DFT results

Compound; Symmetry; Functional; Computed onset above band gap [eV]; Onset of direct absorption at 10 per μm [eV]; Direct absorption at 589 nm [per μm]; Efficiency of an ideal solar cell 0.5 μm thick by direct absorption [%]
ZnNbF6; P312; r²SCAN shifted to the HSE06 gap; 0.04; 7.76; 0.00; 6.7
Tl2Ag2SnTe4; Fmm2; r²SCAN+rVV10 shifted to the HSE06 gap; 0.28; 1.78; 32; 22.3